Computed values

compound & symmetry & case & method & remark & result \\
\hline
Ti$_2$Zn & P6$_3$/mmc, #194 & - & PBEsol & - & density of states N(E) averaged over approximately E$_F$ ± 0.2 eV 1.679 states/eV per atom; G$_H$ 49.13 GPa; VRH-averaged elastic modulus E 130.0 GPa; elastic stiffness constant C$_{11}$ 189.2 GPa; elastic stiffness constant C$_{12}$ 123.9 GPa; elastic stiffness constant C$_{13}$ 63.88 GPa \\
Ta2Nb2CN & Pm & on the lattice of Ta2V2CN & SCAN & - & density of states N(E) averaged over approximately E$_F$ ± 0.2 eV 0.341 states/eV per atom \\
AlNiP & P6$_3$/mmc, #194 & at the lattice parameters of MgNiP & BLYP & - & density of states N(E) averaged over approximately E$_F$ ± 0.2 eV 0.510 states/eV per atom; largest on-site spin moment 0.000 Bohr magnetons \\
Ba2NaIn & Fm-3m & - & r²SCAN+D4 & - & density of states N(E) averaged over approximately E$_F$ ± 0.2 eV 0.949 states/eV per atom; average Fermi velocity 2.578 10⁵ m/s \\
NbHfB$_2$ & Amm2, #38 & at the lattice parameters of NbWB$_2$ & PBEsol & - & density of states N(E) averaged over approximately E$_F$ ± 0.2 eV 0.363 states/eV per atom; average Fermi velocity 4.974 10⁵ m/s; direction-averaged ω$_p$ 5.106 eV; ρ$_{0λ}$ averaged over transport directions 11.25 10⁻¹⁶ Ω m² \\
SnGe3C2 & P3m1 & +1.6% biaxial strain in the (0001) plane, other dimensions held & PBEsol+D3 & - & density of states N(E) averaged over approximately E$_F$ ± 0.2 eV 0.109 states/eV per atom \\
Mo4Al3 & P6/mmm & on the lattice of Nb4Al3 & LDA & doubtful: the average over energy may be far from the value at the Fermi level itself, and can even change the other way & density of states N(E) averaged over approximately E$_F$ ± 0.2 eV 0.681 states/eV per atom \\
SrMgZn$_3$ & I$\bar{4}$m2, #119 & - & BEEF-vdW & - & density of states N(E) averaged over approximately E$_F$ ± 0.2 eV 0.548 states/eV per atom \\